First-principles data

Crystal & Symmetry & Functional & Result \\
\hline
PtCuO$_3$ & Cmmm, orthorhombic & r2SCAN & abs(m$_{spin}$) on Cu (SOC) 0.59 Bohr magnetons \\
Mg4MnPt15 & P4/mmm & r2SCAN & abs(m$_{spin}$) on Mn (SOC) 4.03 Bohr magnetons \\
FeNi2Au & I4/mmm & r2SCAN & abs(m$_{spin}$) on Fe (SOC) 3.25 Bohr magnetons; abs(m$_{spin}$) on Ni (SOC) 0.68 Bohr magnetons; total spin moment (SOC included) 4.41 μB per formula unit \\
PtFe$_2$Sc$_6$ & Immm, orthorhombic & r2SCAN & abs(m$_{spin}$) on Fe (SOC) 2.04 Bohr magnetons \\
NiRhIrPd & P4mm & r2SCAN & abs(m$_{spin}$) on Ni (SOC) 0.65 Bohr magnetons; abs(m$_{spin}$) on Rh (SOC) 0.29 Bohr magnetons; abs(m$_{spin}$) on Ir (SOC) 0.14 Bohr magnetons; abs(m$_{spin}$) on Pd (SOC) 0.24 Bohr magnetons \\
CoCrTa & Imma, orthorhombic & r2SCAN & abs(m$_{spin}$) on Cr (SOC) 1.12 Bohr magnetons; abs(m$_{spin}$) on Co (SOC) 1.22 Bohr magnetons \\
NpGaBr$_4$ & Imma, orthorhombic & r²SCAN+rVV10 & abs(m$_{spin}$) on Np (SOC) 3.61 Bohr magnetons \\
PdPbRbF$_6$ & Imma, orthorhombic & r2SCAN & abs(m$_{spin}$) on Pd (SOC) 0.55 Bohr magnetons \\